Calculated properties

1. ScHf5Pd16Si7 (space group I4mm, tetragonal), (114)-oriented surface: DFT-r2SCAN surface energy 1.85 J/m²
2. Cu2IBr3 (space group Imm2), (013) surface: DFT-r2SCAN surface energy 0.07 J/m²